DFT results

Q: What does rev-vdW-DF2 give for SiH on the Si-terminated (110) surface of Mo3Si (remark: some starts fell apart, so it may be short-lived)?
A: The shortest bond from adsorbate Si to surface Si is 2.47 Å, the shortest bond from adsorbate Si to surface Mo is 2.51 Å and the Si-H bond length within the adsorbate is 1.50 Å.

Task: estimate the rev-vdW-DF2 result for SiHI2 on the Si-terminated (111) surface of NiSi2.
Answer: shortest bond from adsorbate Si to surface Si 2.34 Å, I-Si bond length within the adsorbate 2.48 Å and Si-H bond length within the adsorbate 1.50 Å

Q: What does rev-vdW-DF2 give for SiH3SiH adsorbed on Si-terminated C54-TiSi2(111)?
A: The shortest bond from adsorbate Si to surface Si is 2.44 Å, the shortest bond from adsorbate Si to surface Ti is 2.59 Å, the longest Si-H bond length within the adsorbate is 1.50 Å and the Si-Si bond length within the adsorbate is 2.36 Å.

Q: What does rev-vdW-DF2 give for SiClF2 adsorbed on Si-terminated tetragonal WSi2(112)?
A: The shortest bond from adsorbate Si to surface Si is 2.34 Å, the F-Si bond length within the adsorbate is 1.60 Å and the Si-Cl bond length within the adsorbate is 2.06 Å.

Task: estimate the rev-vdW-DF2 result for SiH2CH3 adsorbed on the Si-terminated HfSi(210) surface (b < c < a).
Answer: shortest bond from adsorbate Si to surface Si 2.35 Å, shortest bond from adsorbate Si to surface Hf 2.76 Å, shortest bond from adsorbate H to surface Hf 2.07 Å, C-H bond length within the adsorbate 1.10 Å, C-Si bond length within the adsorbate 1.88 Å and longest Si-H bond length within the adsorbate 1.59 Å

Q: What does rev-vdW-DF2 give for SiHI on the Si-terminated (10-12) surface of TaSi2?
A: The shortest bond from adsorbate Si to surface Si is 2.44 Å, the shortest bond from adsorbate Si to surface Ta is 2.58 Å, the shortest bond from adsorbate H to surface Ta is 1.90 Å, the Si-H bond length within the adsorbate is 1.78 Å and the Si-I bond length within the adsorbate is 2.47 Å.

Q: What does rev-vdW-DF2 give for SiCl3OH adsorbed on Mo/Si-terminated tetragonal MoSi2(110)?
A: The shortest bond from adsorbate Si to surface Si is 2.43 Å, the shortest bond from adsorbate Cl to surface Mo is 2.54 Å, the O-H bond length within the adsorbate is 0.97 Å, the O-Si bond length within the adsorbate is 1.65 Å and the longest Si-Cl bond length within the adsorbate is 2.48 Å.

Q: What does rev-vdW-DF2 give for SiI3N(C(CH3)(NCH(CH3)2))(CH(CH3)2) on the Co/Si-terminated CoSi(100) surface (remark: an adsorbate has partly split; a lower, chelated state may have been missed)?
A: The shortest bond from adsorbate Si to surface Si is 2.67 Å, the shortest bond from adsorbate I to surface Co is 2.53 Å, the longest C-C bond length within the adsorbate is 1.53 Å, the longest C-N bond length within the adsorbate is 1.49 Å, the N-Si bond length within the adsorbate is 1.76 Å and the longest Si-I bond length within the adsorbate is 3.07 Å.

Q: What does rev-vdW-DF2 give for SiH2CH3 adsorbed on Si-terminated ZrSi2(021) (axes c < a < b)?
A: The shortest bond from adsorbate Si to surface Si is 2.33 Å, the shortest bond from adsorbate Si to surface Zr is 3.01 Å, the shortest bond from adsorbate H to surface Zr is 2.14 Å, the C-H bond length within the adsorbate is 1.10 Å, the C-Si bond length within the adsorbate is 1.88 Å and the longest Si-H bond length within the adsorbate is 1.56 Å.

Q: What does rev-vdW-DF2 give for SiF3 on Si-precovered Mo(110) (14.3 Si/nm²) (1.12 nm² cell)?
A: The shortest bond from adsorbate Si to surface Si is 2.34 Å and the longest F-Si bond length within the adsorbate is 1.60 Å.

Q: What does rev-vdW-DF2 give for SiH2CH3 on the silicon-terminated PtSi(011) surface, Miller index referred to axes b < a < c?
A: The shortest bond from adsorbate Si to surface Si is 2.35 Å, the C-H bond length within the adsorbate is 1.10 Å, the C-Si bond length within the adsorbate is 1.88 Å and the Si-H bond length within the adsorbate is 1.50 Å.

Task: estimate the rev-vdW-DF2 result for cyclo[C(CH2CH3)(SiH)CHCHCHCH] adsorbed on Ni/Si-terminated NiSi(010) (axes b < a < c).
Answer: shortest bond from adsorbate Si to surface Si 2.32 Å, shortest bond from adsorbate Si to surface Ni 2.36 Å, shortest bond from adsorbate C to surface Ni 2.15 Å, shortest bond from adsorbate C to surface Si 1.92 Å, longest C-C bond length within the adsorbate 1.56 Å and C-Si bond length within the adsorbate 1.97 Å

Q: What does rev-vdW-DF2 give for SiH3SiH2 adsorbed on Ru(0001) precovered with 11.8 Si per nm² (1.02 nm² cell) (remark: the surface itself rearranges; the layer rearranges into a lower form than its reference)?
A: The shortest bond from adsorbate Si to surface Si is 2.35 Å, the longest Si-H bond length within the adsorbate is 1.50 Å and the Si-Si bond length within the adsorbate is 2.35 Å.

Task: estimate the rev-vdW-DF2 result for SiCl* on ScSi(010) (Sc/Si termination, cell with c < a < b) (remark: a bond is so stretched that an adsorbate may be little more than its pieces).
Answer: shortest bond from adsorbate Si to surface Si 2.34 Å, shortest bond from adsorbate Si to surface Sc 2.71 Å and shortest bond from adsorbate Cl to surface Sc 2.71 Å

Task: estimate the rev-vdW-DF2 result for SiCH3 on the Si-terminated (10-12) surface of NbSi2.
Answer: shortest bond from adsorbate Si to surface Si 2.42 Å, shortest bond from adsorbate Si to surface Nb 2.70 Å, C-H bond length within the adsorbate 1.10 Å and C-Si bond length within the adsorbate 1.89 Å

Q: What does rev-vdW-DF2 give for cyclo[C(CH2CH3)(Si)CHCHCHCH] adsorbed on Si-terminated CoSi2(111)?
A: The shortest bond from adsorbate Si to surface Si is 2.46 Å, the shortest bond from adsorbate Si to surface Co is 2.50 Å, the longest C-C bond length within the adsorbate is 1.53 Å and the C-Si bond length within the adsorbate is 1.98 Å.